DFT results

According to LDA, a 2D sheet of rhombohedral Te₂W in #160 (4 monolayers) (remark: doubtful) has an electron affinity χ of 4.02 eV. At the HSE06@PBE level, the (100) facet of tetragonal HfO₂ in #137 (t_film = 7.2 Å) shows an electron affinity χ of 1.57 eV. Experimentally, HfO2 (phase not stated) has an electron affinity of 2.5 eV. At the PBE level, the (112̄0) facet of rhombohedral GaInN₂ in #160 (t_film = 10.2 Å) shows an electron affinity χ of 4.65 eV. At the PBE+D3(BJ) level, a 2D sheet of rhombohedral Sb₂Se₂Te in #160 (3 monolayers) (remark: doubtful) shows an electron affinity χ of 4.22 eV. According to PBEsol, the (112̄0) facet of trigonal AlGaInN₃ in #156 (t_film = 8.1 Å) has an electron affinity χ of 4.35 eV. At the HSE06@PBE level, a 2D sheet of monoclinic Ga₂SSe in #12 (2 monolayers) shows an electron affinity χ of 3.49 eV. At the PBE+SOC level, a sheet of Al2TeSe in R3m (2 layers) (remark: doubtful) shows an electron affinity χ of 3.66 eV. At the PBE0@PBE level, the (010) facet of monoclinic AlGa₄InN₆ in #8 (t_film = 9.8 Å) shows an electron affinity χ of 3.61 eV.